Simulation summary

H/Si(100)-(2×1) at 1 ML coverage (one H on each dimerized Si), band of the rock of CH3 bonded to N (the 3rd highest in wavenumber of 3 such; 4 modes per cell) at the reacting site after the step Si-H* + HfCp(NMe2)3 → Si-Hf(C5H5)(NMe2)2* + HNMe2, cell covering 1.2 square nanometres by DFT (PBEsol) (remark: not checked against measurements; the product may have lower forms) → infrared band strength per cell for out-of-plane polarisation 0.3 km/mol